Calculated properties

r2SCAN gives Ni2Fe7 (P-3m1) an average DOS within approximately ±0.2 eV of the Fermi level of 0.613 states/eV per atom, a near-EF spin polarization of -56.60 % and a maximum local spin moment of 3.075 μ_B.

HSE06 gives Zn3Co4Mg (P4/mmm) (remark: without LO-TO splitting) a highest optical phonon frequency at Γ of 335 1/cm.

PBEsol gives HfBa2O4 (I4/mmm) (ε_biax = +1% in the (110) plane, all other strains zero) a lowest q = 0 optical phonon frequency ν_opt (minus sign if imaginary) of 74.54 1/cm, a mean electronic dielectric constant ε∞ of 4.425 and a long-wavelength index of refraction (isotropic average) of 2.104.

TM predicts that GaPdIrFe (F-43m) (remark: doubtful) has a magnetic moment per atom of 0.87 μB per atom.

HSE12s gives Ni3Pd3GeSi5 (P4mm) an atomic volume of 12.9 Å³/atom.

MACE-MPA-0 (machine-learned potential) gives Sc2SbAs (R-3m) a C44 of 58.26 GPa, a Poisson's ratio (Voigt–Reuss–Hill average) of 0.247, a longitudinal sound velocity vl (polycrystalline) of 5.041 km/s, an isotropic aggregate VS of 2.921 km/s and a ΘD (elastic) of 339.3 K.

PBEsol gives Na3MnCl5 (I4/mcm) an atomic volume of 23.1 Å³/atom.

LDA gives GeSSe (P2) a lowest q = 0 optical phonon frequency ν_opt (minus sign if imaginary) of 53.76 1/cm.

r2SCAN predicts that Cs2TeI6 (Fm-3m) has a Poisson's ratio (Voigt–Reuss–Hill average) of 0.271, a longitudinal sound velocity vl (polycrystalline) of 1.981 km/s, an isotropic aggregate VS of 1.110 km/s and a ΘD (elastic) of 102.1 K.

r2SCAN+rVV10 gives MnGeSe4 (P2/m) (no spin) an average DOS within approximately ±0.4 eV of the Fermi level of 0.905 states/eV per atom.

rev-vdW-DF2 predicts that Ag2AsF8 (C2/m) has an atomic volume of 14.6 Å³/atom.

mBJ gives Sn2MgSrO6 (R3) a mh* (harmonic average over directions) of 3.675 m₀.